Computed values

TaW2MoSi8 [P2/m], neutral B interstitial, 24-atom cell by LAK -> D(E) averaged from about 0.4 eV below to about 0.4 eV above EF 0.151 states/eV per atom
TiHfGe2Te8 [No. 8] by HSE06 -> calculated smallest direct gap 0.777 eV
AlTi3N4 [No. 156], (11-20) face, 8.0 Å thick film by PBEsol -> work function φ 3.49 eV
ZrCl4 (zirconium chloride) [No. 13] by vdW-DF-C09 -> calculated band gap Eg 3.46 eV
NiCoGeSi [No. 11], (010) face, 8.1 Å thick film by LDA (remark: doubtful: it includes the strain energy of another functional's geometry) -> E_surf 2.19 J/m²
Ag7Ca2 [No. 63], (001) face, 14.3 Å thick film by SCAN -> work function φ 4.01 eV
WMoPb2O8 [No. 82] by PET-OMat-S (machine-learned potential) -> polycrystalline shear modulus in the Voigt-Reuss-Hill approximation 22.86 GPa, Young's modulus (Voigt–Reuss–Hill average) 61.48 GPa, highest phonon frequency at q = 0 for the cell used in the calculation 853.4 cm⁻¹, ΔE_mix vs. I41/a PbWO4 and I41/a PbMoO4 0.491 meV atom⁻¹, VRH Poisson's ratio 0.345, longitudinal sound velocity vl (polycrystalline) 3.641 km/s
ZnHgSeTe [No. 160], neutral Hg_{Se} defect, 28 atoms per supercell by HSE06 (remark: doubtful: the step to a band edge, which was taken from another method's bands, may not hold here) -> calculated largest eigenvalue gap in the neighborhood of the Fermi level 1.280 eV, calculated occupied-unoccupied gap 0.000 eV
NaMgBO3 [C2/c], Pb substituting for Na, 1 in 6 by SevenNet-l3i5 (machine-learned potential) -> energy of substitution 3.13 eV
ordered Al0.25In0.75N [No. 215], neutral v_{N} defect, relative to the pure elements, supercell of 32 atoms by SevenNet-0+D3(BJ) (machine-learned potential) -> defect formation enthalpy ΔHf 2.02 eV
Nb3TaC3 [No. 160], W_{Ta} defect, 1 in every 4 substituted by r2SCAN -> energy of substitution 1.15 eV
3R-WS2 [R3m], sheet, 1 layer by HSE06 -> EA 3.64 eV
AgCu2Sn [P21/m], (010) surface, 8.9 Å film by WC -> D(E) averaged from about 0.2 eV below to about 0.2 eV above EF 0.293 states/eV per atom
PbMgSeTe [No. 160], (11-20) face, 8.5 Å thick film by r2SCAN -> EA 3.36 eV
Co2LaB2 [No. 139], (100) face, 5.3 Å thick film by vdW-DF2 -> D(E) averaged from about 0.2 eV below to about 0.2 eV above EF 0.685 states/eV per atom
SnGe2SiO8 [No. 12], neutral v_{O} defect (next to 2 Ge and 1 Si), relative to the pure elements, supercell of 36 atoms by r2SCAN -> defect formation enthalpy ΔHf 4.78 eV
Ga4AlP4As [R3m] by PBEsol -> shear sound speed (polycrystalline) 3.495 km/s, elastic Debye temperature θD 421.0 K
PdCo6 [No. 12] by MEAM (force field) -> compression modulus 235 GPa
TiHfBr6Cl2 [No. 3] by PET-MAD-S 1.6+D3(BJ) (machine-learned potential) -> ΔEf -1.77 eV/atom
GaAlO3 [R-3], (10-11) surface, 12.2 Å film by MACE-MPA-0 (machine-learned potential) -> E_surf 1.62 J/m²
Ni2Pd2PtFe [No. 5], (100) face, 6.5 Å thick film by r2SCAN -> work function φ 5.05 eV
Ti5SiN8 [No. 82], neutral Li_{i} defect, 28 atoms per supercell by revTPSS -> calculated largest eigenvalue gap in the neighborhood of the Fermi level 1.033 eV, calculated occupied-unoccupied gap 0.000 eV
Ge2SiN4 [No. 11], (010) face, 7.6 Å thick film by PBEsol -> VBM depth below vacuum 5.94 eV
ordered PbS0.5Se0.5 [No. 166], neutral H_{i} defect, +1.5% biaxial strain in the (0001) plane (cubic {111}), 28-atom supercell, referenced to the pure elements by r2SCAN (remark: doubtful: it includes the strain energy of another functional's geometry) -> defect formation enthalpy ΔHf 1.00 eV